Calculated properties

| Formula | Symmetry | Case | Functional | Remark | Result |
|---|---|---|---|---|---|
| near-interfacial V_O defect with one S atom added, a-Al$_2$O$_3$ on a-In$_3$GaZn$_2$O$_8$ | - | 0.4 Å into the amorphous Al2O3 from interface 1 | HSE | one site in one model; a lower structure may be missing; the passivant doesn't stay bonded at the defect; its depth differs with its charge; not checked against measurements | E$_b$(S) at E$_F$ = E$_V$ of a-In$_3$GaZn$_2$O$_8$ (vs. free S atom, E$_b$ > 0 means bound) 6.75 eV; binding energy E$_b$ referenced to an isolated S atom, positive for a bound state, for the Fermi level at the middle of the amorphous In$_3$GaZn$_2$O$_8$ band gap 2.23 eV |
| amorphous In-Ga-Zn oxide (In:Ga:Zn = 4:1:1) | - | In atom (bonded to 6 O; 3.32 Å from the defect) at an O vacancy with one H 4.1 Å away (charge -1; as H on metal; the missing O was bonded to 3 In and 1 Ga; the metals nearest to the vacant site are In at 1.6 Å, In at 1.7 Å, In at 2.5 Å, In at 3.3 Å and In at 3.4 Å) | r²SCAN | such values missed their lab check, which had only other elements; a learned potential made the glass; it may ionize in a larger cell; metals trap two of the electrons, and in HSE06 such forms are almost never as stable as charge +1 | ¹¹⁵In C_Q 274 MHz; η$_Q$ 0.73 |
| CH$_3$C(CH$_3$)NCH* dissociation to CH$_3$C(CH$_2$)NCH* and H* on NiSi(010) with mixed Ni/Si termination (indexed with b < a < c) | - | - | RPBE//rev-vdW-DF2 | - | intrinsic activation energy of the surface step, from the adsorbed reactant 0.70 eV |
| amorphous In-Zn oxide (In:Zn = 1:3) | - | Zn atom (bonded to 4 O; 2.64 Å from the defect) at interstitial H (charge -1; as a hydroxyl; nearest metals Zn at 2.5 Å, Zn at 2.6 Å, Zn at 2.7 Å, Zn at 2.7 Å and Zn at 2.8 Å) | LAK on r²SCAN geometries | such values missed their lab check; a learned potential made the glass; it may ionize in a larger cell; metals trap two of the electrons, and in HSE06 such forms are almost never as stable as charge +1; includes a lasting rearrangement of the glass | nuclear quadrupole coupling constant C_Q of ⁶⁷Zn 15.1 MHz |
| monoclinic HfO$_2$ | - | point defect $\mathrm{P_{O}}$, threefold O site, charge -1, P relaxed off the site, no free-carrier scattering, 1e20 defects/cm³, averaged over directions | r²SCAN + T-matrix and Boltzmann transport | this method missed its lab check on dopants that give free carriers; the defect's scattering is probably a little low; the host's anharmonic force constants fit less well than usual | 200 K lattice thermal conductivity 14.4 W m⁻¹ K⁻¹; 400 K lattice thermal conductivity 7.87 W m⁻¹ K⁻¹; 600 K lattice thermal conductivity 5.61 W m⁻¹ K⁻¹ |
| NiAl | Pm$\bar{3}$m | vacancy-mediated iridium diffusion, on Ni's site, paired with a vacancy of Ni | optB86b-vdW on r²SCAN geometries | the same calculation in r2SCAN missed its lab check | extrinsic diffusion activation energy (fixed vacancy concentration) 3.21 eV |
| the reaction TiCpCl3* → TiCpCl2* + Cl* on Si-terminated C54-TiSi2(111) precovered with 8.8 Si per nm² | - | 1.36 nm² cell | RPBE//rev-vdW-DF2 | the reactant is unbound in this method, so this means little | intrinsic activation energy of the surface step, from the adsorbed reactant 0.77 eV |
| α-cristobalite SiO$_2$(101) at a hydroxyl coverage of 4.9 nm⁻² (one OH per silanol Si) | - | reaction O-Zr(C5H5)(NMe2)2* + H2 → O-ZrH(C5H5)(NMe2)* + HNMe2 (co-reactant's ligand exchange; following O-H* + ZrCp(NMe2)3 → O-Zr(C5H5)(NMe2)2* + HNMe2; the grafted Zr is bonded to one O of the surface), 1.63 nm² cell | rev-vdW-DF2//r²SCAN+rVV10 | not checked against measurements; other bonds change too | ΔE from infinitely separated reactants to infinitely separated products -0.22 eV; net energy change for adsorption plus surface reaction, starting from separated reactants and excluding product desorption 0.00 eV |
| AuAl$_2$ | Fm$\bar{3}$m | point defect $\mathrm{Be_{Au}}$ | r²SCAN | not checked against measurements | Be impurity formation energy, referenced to bulk Be and bulk Au 1.74 eV |
| aqueous cleavage of the Si-O bond of Si(OH)-O at a corner of the cube Si8O12, whose other corners bear H (a cluster model of SiO2) by HF with H3O⁺ | - | 3 further explicit waters, etchant at 1 mol/L, its parts already together, associative path | LC-ωPBE-D3(BJ)/SMD//B3LYP-D4 | this method missed its lab check; in ωB97M-V/SMD it lies below a neighboring minimum, so is no barrier from that side | Gibbs energy of the Si–O cleavage/H-transfer transition state TS2 at 25 °C relative to the reactants at infinite separation 64.3 kJ mol⁻¹ |
| Si-C bond breaking by the HF/H$_3$O⁺ pair in the water-solvated Si(OH)F$_2$-CH$_3$ cluster model of a low-dielectric-constant organosilicate | - | 3 further explicit waters, etchant at 1 mol/L, its parts already together, associative path | DLPNO-CCSD(T)/CBS//B3LYP-D4 plus ωB97M-V/SMD solvation | this method missed its lab check | Gibbs free energy of the reactant complex relative to the separated reactants at 25 °C 25.6 kJ mol⁻¹; Gibbs free energy difference ΔG at 25 °C of transition state 1 (Si-F formation accompanied by H transfer) with respect to the sum of the isolated reactants 54.5 kJ mol⁻¹; ΔG(INT) vs. separated reactants (adduct, 25 °C) 46.6 kJ mol⁻¹; ΔG‡_TS2 vs. infinitely separated reactants, Si-O formation, Si-C scission and H transfer, 25 °C 155.0 kJ mol⁻¹; ΔG$_{PC}$ relative to isolated reactants (T = 25 °C) -69.4 kJ mol⁻¹ |
| vitreous As$_2$Se$_3$ | - | one He atom, at one cell's lowest site, centred 3.1 Å from the nearest atom of the undisturbed glass, closest contact He to As 3.20 Å | rev-vdW-DF2 on r²SCAN+rVV10 geometries | not checked against measurements; a learned potential made the glass | incorporation energy E$_{inc}$ (free-gas reference, negative means bound) 0.02 eV |